First-principles data

## Hg (No. 191)
r2SCAN meta-GGA results
calculated band gap Eg: 0.00 eV
observed: Hg (solid, R-3m): band gap = 0 eV (a metal, no gap)

## Sr₄Cu₂Mn₃O₈Se₂ (No. 139)
HSE06 hybrid DFT results
calculated band gap Eg: 0.00 eV

## Pr₇C₃Br₁₀ (No. 2)
HSE06 hybrid DFT results
remark: 4f levels left out
calculated band gap Eg: 0.00 eV

## LaThVN₄ (No. 63)
HSE06 hybrid DFT results
calculated band gap Eg: 0.00 eV